Crystal	Space group	System	Method	Remark	Result
Ba1 O6 Pt1 Te1	P312	-	HSE06	-	volume per atom 15 Å³/atom
Mg2 S4 Se1 Zn3	Imm2	neutral zinc-on-sulfur antisite defect (site 4 of 4), 30-atom cell, from the pure elements	r²SCAN+D4	doubtful: it includes the strain energy of another functional's geometry	formation energy 5.6 eV
CdHg6SeTe4S2	Cm	-	Stillinger-Weber (force field)	-	G_VRH 17.79 GPa; polycrystalline Young's modulus (Hill) 47.60 GPa; maximum phonon frequency at Γ (simulation cell) 332.7 cm⁻¹; energy relative to the composition-weighted average of CdHg6SeTe6 and CdHg6SeS6 in their Imm2 forms 9.980 meV per atom; Poisson's ratio from the Hill-averaged bulk and shear moduli 0.338; speed of sound (longitudinal, polycrystalline) 3.064 km/s
Co1 La3(001) slab	Pnma	16.2 Å film	vdW-DF2	-	electron work function 3.1 eV
Rh1 Ru1 Zr2	Amm2	-	r2SCAN	doubtful: the cell and its end members may not have kept one structure	energy relative to the composition-weighted average of ZrRh and ZrRu in their Cmcm forms -19.57 meV per atom
MoCo3	Pmmn	(100) surface, 6.0 Å film	PBEsol+DMFT	-	largest persistent d-electron local moment in the paramagnet 0.658 μB; highest instantaneous on-site magnetic moment of the d electrons 1.841 μB; quasi-particle mass in units of the bare band mass 1.903
In2Ga2AlN5	Cm	Si substituting for N (next to 2 Ga and 2 In), 1 in 25	r2SCAN	-	energy of substitution 4.8 eV
Sc3Ir2Ni	P4/mmm	-	PET-OMat-S (machine-learned potential)	-	bulk modulus K 136 GPa
Zr5S8	R-3m	Te substituting for S (4-fold site), 1 in 32	PBEsol	-	energy of substitution 1.8 eV
In3GaTeSe2S	Pm	-	r²SCAN+D3(BJ)	-	crystallographic density D_x 5.208 g/cm^3; average distance from each atom to its closest neighbor 2.549 Å; unit-cell parameter a 6.898 Å; lattice constant b 4.002 Å; c 8.751 Å; conventional unit cell angle β 105.1 degrees
Ca3V2O8	C2/m	Te substituting for V, 1 in 8	HSE06	-	unit-cell parameter a 9.886 Å; lattice constant b 5.583 Å; c 6.874 Å; average bond length at the dopant site (4 nearest neighbors) 1.901 Å; ΔV_atom/V_atom 0.226 %
Al2 Co1 Ta1(110) slab	P4/mmm	6.0 Å film	LDA	-	N(E) within ~0.2 eV of E_F 0.984 states/eV per atom; maximum atom-resolved spin moment 0.359 μB